{"formula": "Zr3C2Sn", "sg": "P63/mmc", "case": "neutral C vacancy, 36-atom cell", "xc": "SG4", "electronic density of states near the Fermi level (within about 0.4 eV) [states/eV per atom]": 0.367}
{"formula": "H2FePO5", "sg": "C2/c, No. 15", "case": "iron-site manganese, 1 in every 4 substituted", "xc": "LDA+U+SOC", "remark": "not the ground state", "theoretical largest E_g near the Fermi energy [eV]": 1.830, "theoretical HOMO-LUMO energy gap ΔE_HL [eV]": 1.830}
{"formula": "TiTaW4", "sg": "Cmmm, No. 65", "xc": "PET-OMAD-S (machine-learned potential)", "Hill shear modulus [GPa]": 82.24, "aggregate Young's modulus Y (VRH) [GPa]": 220.5, "Hill-averaged Poisson ratio": 0.341, "polycrystalline longitudinal elastic wave velocity v_l [km s⁻¹]": 4.514, "transverse acoustic velocity v_T in polycrystalline form [km s⁻¹]": 2.219, "Debye characteristic temperature from elastic data [K]": 294.5}
{"formula": "Mg3La4Ge", "sg": "P4/mmm, No. 123", "case": "(110) facet, 8.3 Å slab", "xc": "r2SCAN+SOC", "work function Φ [eV]": 3.24}
{"formula": "ZnInNO", "sg": "Pmc21, No. 26", "case": "(010) facet, 17.4 Å slab", "xc": "r2SCAN+D4", "IP [eV]": 5.60}
{"formula": "In3AlPAs3", "sg": "Pmm2, No. 25", "case": "aluminum-site gallium, 1 in every 4 substituted", "xc": "SG4", "theoretical largest E_g near the Fermi energy [eV]": 0.223, "theoretical HOMO-LUMO energy gap ΔE_HL [eV]": 0.223}
{"formula": "Ca2ZrSnN4", "sg": "P2/m, No. 10", "case": "calcium-site indium (site 2 of 2), 1 in every 8 substituted", "xc": "HSE06", "theoretical largest E_g near the Fermi energy [eV]": 2.244, "theoretical HOMO-LUMO energy gap ΔE_HL [eV]": 0.000}
{"formula": "Cs3RbNa2As2", "sg": "P3m1, No. 156", "case": "(11-20) facet, 8.1 Å slab", "xc": "WC", "remark": "doubtful", "work function Φ [eV]": 1.33}
{"formula": "Cd4AlGa3Bi4Te4", "sg": "R3m", "xc": "SevenNet-0 (machine-learned potential)", "Debye characteristic temperature from elastic data [K]": 132.2}
{"formula": "AuInTe2", "sg": "I-42m, No. 121", "case": "(001) facet, 13.8 Å slab", "xc": "optPBE-vdW", "remark": "doubtful: it includes the strain energy of another functional's geometry", "surface energy [J/m²]": 0.16}
{"formula": "Li2HfCl6", "case": "chlorine-site sulfur in a sheet, 1 in every 24 substituted", "xc": "PET-OMat-S+D3(BJ) (machine-learned potential)", "substitution energy E_sub [eV]": 2.69}
{"formula": "ZrPdAs", "sg": "P31m, No. 157", "xc": "BLYP", "remark": "doubtful: the average over energy may be far from the value at the Fermi level itself, and can even change the other way", "electronic density of states near the Fermi level (within about 0.4 eV) [states/eV per atom]": 0.607}
{"formula": "MgPt2", "sg": "I41/amd", "case": "neutral Pt-on-Mg antisite, 24-atom cell", "xc": "PBEsol", "electronic density of states near the Fermi level (within about 0.4 eV) [states/eV per atom]": 0.569}
{"formula": "Sc4Ni2GaGe4", "sg": "C2/m, No. 12", "xc": "SevenNet-0 (machine-learned potential)", "incompressibility [GPa]": 108}
{"formula": "W2Mo3", "sg": "I4/mmm", "case": "(110) surface, 8.9 Å film", "xc": "r2SCAN", "surface energy [J/m²]": 3.25}
{"formula": "Cs2V5O13", "sg": "I4mm, No. 107", "case": "neutral vacancy on the oxygen sublattice (site 3 of 4), 40-atom host supercell", "xc": "HSE06", "theoretical HOMO-LUMO energy gap ΔE_HL [eV]": 2.043, "total spin magnetic moment of the cell [μ_B]": 4, "largest atomic spin magnetic moment [μ_B]": 1.339}
{"formula": "Co7NiB8", "sg": "Pm, No. 6", "case": "neutral antisite cobalt on the boron sublattice (site 2 of 8), 32-atom host supercell", "xc": "PBEsol", "mean radial shift ⟨Δr⟩ of the defect's first neighbours (negative if inward) [Å]": 0.128, "max. displacement of host atoms [Å]": 0.203}
{"formula": "BaPd2SnSb", "sg": "P21/m, No. 11", "case": "(010) facet, 4.7 Å slab", "xc": "HSE06", "remark": "doubtful: it includes the strain energy of another functional's geometry", "surface energy [J/m²]": 0.70}
{"formula": "PbZnTe2", "sg": "R3m, No. 160", "case": "ultrathin sheet, 3-layer", "xc": "r2SCAN+D3(BJ)", "remark": "doubtful", "CBM depth below vacuum [eV]": 4.39}
{"formula": "BaSr3O8", "sg": "Immm", "xc": "SOGGA", "electron band mass [m_0]": 0.60}
{"formula": "AlPSSe3", "sg": "P1, No. 1", "case": "neutral vacancy on the sulfur sublattice, 36-atom supercell, referenced to the pure elements", "xc": "LDA", "remark": "doubtful: it includes the strain energy of another functional's geometry", "E_f [eV]": 1.97}
{"formula": "MgTiF6", "sg": "R-3", "case": "Sb substituting for Ti, 1 in 4", "xc": "HSE06", "theoretical largest E_g near the Fermi energy [eV]": 4.394, "theoretical HOMO-LUMO energy gap ΔE_HL [eV]": 1.633, "total spin magnetic moment of the cell [μ_B]": 1, "largest atomic spin magnetic moment [μ_B]": 0.252}
{"formula": "WMo3S3Se5", "sg": "Pm, No. 6", "xc": "GFN1-xTB (tight binding)", "remark": "doubtful: it relaxed to a cell whose proportions differ from the given one's by over 8%", "theoretical largest E_g near the Fermi energy [eV]": 0.999, "theoretical HOMO-LUMO energy gap ΔE_HL [eV]": 0.999}
{"formula": "keatite (SiO2)", "case": "neutral vacancy on the oxygen sublattice (site 1 of 3), Si-rich limit, 36-atom supercell", "xc": "HSE06", "E_f [eV]": 1.31}